Simulation summary

Formula & Space group & Case & Functional & Remark & Result \\
\hline
bare ruthenium(0001) & - & reaction HfCl4 → HfCl4* (between the inhibitors) at a full inhibitor layer of ethanol (bound by EtOH → C2H5O* + ½ H2; 5.7 per nm²), 10 Pa gas pressure, 1.57 nm² cell & transition-state theory on optB88-vdW//r2SCAN+rVV10 & not checked against measurements; from a constrained structure, not a true saddle; the inhibitors move aside, over an unknown barrier; the top may be a constrained point on the way into the layer; with estimated vibrations & Arrhenius activation energy referenced to the adsorbed state at 250 °C 0.14 eV; lg(k/s⁻¹) for the reaction starting from the adsorbed state, 250 °C 10.7; log10 of the reverse rate constant in s⁻¹ at 250 °C -2.2; log10 of the reaction probability at 250 °C -3.8 \\
free-standing HfO$_2$ slab (parent phase: monoclinic P21/c, orientation: (010), cation layers: 6) & - & with 2 adsorbed HCl per face in a 26 Å² surface unit cell & LDA on r2SCAN+rVV10 geometries & not checked against measurements; sensitive to the arrangement of H & magnitude of the vacuum-level step across the film 0.00 eV \\
clean (110) surface of tungsten & - & C atom (in C2H6Si; bonded to 3 H and Si) of the adsorbed product of the step SiMe3* → SiMe2* + Me* (earlier: SiMe3(NMe2) dissociates at its bond to NMe2), coverage 0.88 × 10¹⁴ cm⁻² & r2SCAN on r2SCAN+rVV10 geometries & the product may have lower forms & Bader effective charge of carbon in the ground state -0.74 e; Bader charge on core-ionised C, counting the hole's positive charge -1.35 e; Bader electrons gained by the adsorbate upon core-hole creation (overestimates the charge transfer) 0.74 \\
formation of Rh(NH$_2$)$_2$Cl(CO)$_2$ from RhCl(CO)$_2$ and N$_2$H$_4$ by gas-phase oxidative addition & - & - & transition-state theory with Eckart tunneling on ωB97M-V//ωB97X-D3(BJ) & this method missed its lab check on rates; spin-contaminated; may be far slower at low pressure; the pair may be trapped as a complex & log10 of the fraction of collisions leading to reaction at 100 °C (high-pressure limit) -15.3; log10 of the fraction of collisions leading to reaction at 200 °C (high-pressure limit) -13.2; log10 of the fraction of collisions leading to reaction at 300 °C (high-pressure limit) -11.8; log10 of the fraction of collisions leading to reaction at 400 °C (high-pressure limit) -10.8 \\
Mo(110) with half a monolayer of O adsorbed at three-fold hollows in a (2×1) pattern & - & C atom (bonded to 2 O, and to 2 Mo of the surface) of intact adsorbed CO2, coverage 0.89 × 10¹⁴ cm⁻² & RPBE ΔSCF on r2SCAN+rVV10 geometries & - & C 1s binding energy (referenced to the Fermi level, calibrated to one measured line) 286.01 eV \\
β-gallium sesquioxide & C2/m, #12 & interstitial manganese (Mn$_{\mathrm{i}}$) diffusion, path: the lowest for long-range travel along one line, charge +3 & HSE06 & a rival form or path lies close; the supercell may bias an open shell's anisotropy; not checked against measurements & lowest principal component of the activation elastic dipole tensor, transition state minus the orientation average of the ground state (positive if the crystal expands) -5.0 eV; middle principal value of the elastic dipole difference between the transition state and the orientational average of the ground state, positive for expansion -2.1 eV; largest principal value of the saddle-point elastic dipole tensor relative to the orientationally averaged ground-state dipole tensor (positive for lattice expansion) 2.7 eV \\
Cu2O(100) with 5.6 bridging OH per nm² (a model of copper's native oxide) & - & reaction O-H* + RuO4 → O* and (RuO4·H)*, 1.43 nm² cell, gas at 10 Pa & transition-state theory on HSE06-D3(BJ)//r2SCAN+rVV10 & r2SCAN+rVV10 missed its lab check on sticking probabilities; an electron probably moves on adsorption; its electronic state is in doubt; the product can fall back, so it assumes a further step that takes 1 s & log10(net TOF / s⁻¹) at 150 °C, without competing reactions -7.1; log10(net TOF / s⁻¹) at 250 °C, without competing reactions -6.0; log10(net TOF / s⁻¹) at 350 °C, without competing reactions -5.9; log10(net TOF / s⁻¹) at 450 °C, without competing reactions -6.7 \\
low-density amorphous InGaZnO$_4$ (5.24 g/cm³) & - & O atom (bonded to 2 In and 1 Ga at 1.82 to 2.29 Å), defect-free, melt-quenched sample 3 & HSE06 on r2SCAN geometries & such values missed their lab check; a learned potential made the glass & electric quadrupole coupling constant C_Q of the O-17 nucleus 4.54 MHz \\
gas-phase dissociative ionization e⁻ + GaMe2(NMe3) → GaMe2⁺ + NMe3 + 2 e⁻ & - & - & ωB97M-V//ωB97X-D3(BJ) & not checked against measurements & minimum energy thermochemically required for the reaction at 0 K 6.61 eV \\
hydroxylated m-ZrO$_2$($\bar{1}$11) slab carrying 4.5 bridging OH per nm² & - & inhibitor layer of pyridine (bound by pyridine → pyridine*), slab cell with a surface area of 1.33 nm² & HSE06-D3(BJ)//r2SCAN+rVV10 & r2SCAN+rVV10 missed its lab check on layers' densities and losses; this layer may not form & differential reaction energy per molecule between coverages of 0 and 0.8 nm⁻² -1.26 eV; differential reaction energy per molecule between coverages of 0.8 and 1.5 nm⁻² -1.37 eV; differential reaction energy per molecule between coverages of 1.5 and 2.3 nm⁻² -1.31 eV; differential reaction energy per molecule between coverages of 2.3 and 3 nm⁻² -1.38 eV; differential reaction energy per molecule between coverages of 3 and 3.8 nm⁻² -1.07 eV; differential reaction energy per molecule between coverages of 3.8 and 4.5 nm⁻² -0.63 eV \\
free-standing (0001) film of 9 cation layers cut from layered hexagonal (P63/mmc) AlN & - & Miller indices referred to a 3.3 × 3.3 × 4.1 Å cell, clean surface & one-shot HSE06 on r2SCAN+rVV10 orbitals and geometries & not checked against measurements; the k-mesh can miss a band edge & energy from the valence band maximum to the vacuum level (average of both surfaces) 5.89 eV; E$_{ea}$ averaged over the two sides 1.44 eV; calculated energy band gap (counting any surface states) 4.45 eV \\
gas-phase dissociative ionization e⁻ + MoMeCl5 → MoCl5 + CH3⁺ + 2 e⁻ & - & - & r2SCAN-D4//ωB97X-D3(BJ) & not checked against measurements & minimum energy thermochemically required for the reaction at 0 K 10.59 eV \\
WS$_2$ (2H polytype, P63/mmc) containing 7.7×10²⁰ Nb atoms per cm³ on 4.17% of its W lattice sites & - & layered crystal in bulk form, neutral dopant superlattice, r2SCAN+rVV10 cell parameters of the undoped host, SOC excluded & TASK on r2SCAN+rVV10 geometries & the same calculation in HSE06 missed its lab check & optical effective mass along c of the undoped host in the rigid-band approximation at the same hole concentration 0.923 mₑ; Drude optical mass transverse to c for the rigid valence bands of the undoped host with the same number of holes 0.698 mₑ \\
an isolated pair of neutral Ar and Ru atoms & - & lowest electronic state found, positive if the Ru end is positive & scalar-relativistic r2SCAN & - & dipole moment at R = 2 Å -0.15 D; dipole moment at R = 2.2 Å -2.92 D; dipole moment at R = 2.4 Å -2.46 D; dipole moment at R = 2.6 Å -1.98 D; dipole moment at R = 2.8 Å -1.52 D; dipole moment at R = 3 Å -1.13 D \\
gaseous NiCl2(NH3)⁺ & - & doublet, cation of: amminedichloronickel & ωB97M-V//ωB97X-D3(BJ) & a ground state's spin is unsure; spin-contaminated & electronic energy of the quartet relative to the doublet 0.04 eV \\
splitting of Ta((CH$_3$)$_3$CNH)(NH$_3$) into Ta(NH$_3$) and (CH$_3$)$_3$CNH (all species adsorbed) on nitrogen-terminated epsilon-TaN(10$\bar{1}$1) & - & - & r2SCAN+rVV10//rev-vdW-DF2 & this method puts whole depositions too far uphill & reaction energy with each species adsorbed separately 0.10 eV \\
NaCl-type GaN with Sc substituting 33.3% of the cations & - & cell and ions relaxed to zero stress, single Ga$_{32}$Sc$_{16}$N$_{48}$ SQS cell & HSE06 on r2SCAN+rVV10 geometries & not checked against measurements & valence band edge relative to the wurtzite VBM, with levels aligned at the anions 0.61 eV; CBM relative to wurtzite CBM (aligned at the anions) -0.07 eV \\
bare TiN(100) & - & reaction [C4H7O]* + Mo(NtBu)2(NMe2)2 → NMe2* + [C4H7O]Mo(NtBu)2(NMe2)* (Mo(NtBu)2(NMe2)2 = bis(tert-butylimido)bis(dimethylamido)molybdenum) at a full inhibitor layer of butanal (bound by butanal → C4H7O* + ½ H2; 5.6 per nm²), 1.78 nm² cell, gas at 10 Pa & transition-state theory on r2SCAN+rVV10 & not checked against measurements; from a constrained structure, not a true saddle; its electronic state is in doubt; the final products' energy is unknown; with estimated vibrations & log10(net TOF / s⁻¹) at 150 °C, without competing reactions -67.5; log10(net TOF / s⁻¹) at 250 °C, without competing reactions -56.0; log10(net TOF / s⁻¹) at 350 °C, without competing reactions -48.2 \\
gaseous PBr3⁺ & - & doublet, cation of: phosphorus tribromide & ωB97X-D3(BJ) & - & harmonic frequency ω_1 (of 6 modes, lowest first) 118 cm-1; harmonic frequency ω_2 (of 6 modes, lowest first) 119 cm-1; harmonic frequency ω_3 (of 6 modes, lowest first) 184 cm-1; harmonic frequency ω_4 (of 6 modes, lowest first) 362 cm-1; harmonic frequency ω_5 (of 6 modes, lowest first) 541 cm-1; harmonic frequency ω_6 (of 6 modes, lowest first) 542 cm-1 \\
gaseous Mo(Me-amd)⁻ & - & septet, anion of: (N,N'-dimethylacetamidinato)molybdenum & PBE0-D3(BJ)//ωB97X-D3(BJ) & the triplet is spin-contaminated, so the true gap may differ much; a ground state's spin is unsure & electronic energy of the triplet relative to the septet 0.69 eV \\
near-interfacial O vacancy in the am-Al$_2$O$_3$/ZnO(11$\bar{2}$0) heterostructure & - & 0.5 Å into the amorphous Al2O3 from interface 1, total charge +2, reaction: H in the O vacancy + H on a nearby anion → the vacancy + H2 & HSE06 & one path at one site in one model; not checked against measurements & forward energy barrier 0.81 eV \\
gas-phase dissociation Al(OEt)⁺ → Al⁺ + OEt & - & - & ωB97M-V//ωB97X-D3(BJ) & not checked against measurements; a structure keeps a stray imaginary mode & dissociation energy (T = 0 K) 1.95 eV \\
reaction SeCl(NH$_2$)(g) → SeCl(g) + NH$_2$(g) & - & - & r2SCAN-D4//ωB97X-D3(BJ) & not checked against measurements & BDE(0 K) 2.49 eV \\
interstitial Cl in amorphous In-Ga-Zn oxide (In:Ga:Zn = 3:1:1) & - & at a site where it rests at charge -1 as a chloride ion, with Cl bonded to In at 2.62 Å, In at 2.80 Å, Fermi level at the conduction band minimum, against ½Cl2 & HISS & a learned potential made the glass; not checked against measurements; one site in one model & energy required to form the defect in charge state -1 -0.92 eV \\
the gas-phase dissociative electron attachment e⁻ + Zr(SiCl3)Cl3 → ZrCl3 + SiCl3⁻ & - & - & B2GP-PLYP-D3(BJ)//ωB97X-D3(BJ) & not checked against measurements & minimum energy thermochemically required for the reaction at 0 K -0.27 eV \\
wurtzite gallium mononitride & - & nitrogen interstitial, M$_{tot}$ = 1 μ_B at q = 0, M$_{tot}$ = 0 μ_B at q = -1 & r2SCAN & - & ΔQ in the one-dimensional configuration coordinate diagram (0/-1) 1.38 amu^½ Å; maximum ionic displacement between the 0 and -1 charge states 0.10 Å \\
amorphous oxide of In and Zn in the atomic ratio 1:5 & - & O atom (bonded to 4 Zn; to 5 Zn without the defect; 3.43 Å from the defect) at an O vacancy holding one H (charge +1; as H on metal; the missing O was bonded to 4 Zn; nearest metals Zn at 1.9 Å, Zn at 2.0 Å, Zn at 2.0 Å, Zn at 2.8 Å and Zn at 3.1 Å) & HSE06 on r2SCAN geometries & such values missed their lab check; a learned potential made the glass; the sign means little, as η is near 1 & electric quadrupole coupling constant C_Q of the O-17 nucleus -2.82 MHz \\
monoclinic (P21/c) Hf0.5Zr0.5O2 with Ti on 6.25% of the cation sites & - & stress-free, one quasi-random Hf15Zr15Ti2O64 cell & PBEsol & not checked against measurements & total energy difference with respect to the polar Pca2_1 polymorph -60.0 meV per formula unit \\
amorphous In-Ga-Zn oxide (In:Ga:Zn = 1:3:6) & - & O atom (bonded to 1 In and 3 Zn; 3.54 Å from the defect) at an O vacancy (charge +2; the missing O was bonded to 1 Ga and 3 Zn; nearest metals Zn at 2.1 Å, Ga at 2.3 Å, Zn at 2.5 Å, Zn at 2.6 Å and Zn at 3.1 Å) & LAK on r2SCAN geometries & such values missed their lab check; a learned potential made the glass; includes a lasting rearrangement of the glass; the sign means little, as η is near 1 & electric quadrupole coupling constant C_Q of the O-17 nucleus 2.84 MHz \\
cubic Nb (columbium) & Im$\bar{3}$m, #229 & interstitial chlorine atom & RPBE + defect scattering theory & - & residual resistivity per atomic percent in the dilute limit 7.37 μΩ cm per at.% \\
interstitial N$_2$ molecule in amorphous In-Ga-Zn oxide (In:Ga:Zn = 1:1:2) & - & at the edge of a void, where it stays intact as N$_2$ at net charge 0, neither N attached to a metal, electron chemical potential at the CBM, N$_2$ gas reservoir & HISS & a learned potential made the glass; not checked against measurements; without dispersion; one site in one model & energy required to form the defect in charge state 0 0.87 eV \\
Al & Fm-3m & H migration by the interstitial mechanism, no tunneling, under 1 bar of H2, as if the solution stayed dilute and no compound formed & r2SCAN + harmonic transition-state theory & this method missed its lab check on activation energies & base-10 logarithm of the permeability in atoms per meter per second at 100 °C 5.3; base-10 logarithm of the permeability in atoms per meter per second at 400 °C 11.6; base-10 logarithm of the permeability in atoms per meter per second at 800 °C 14.6 \\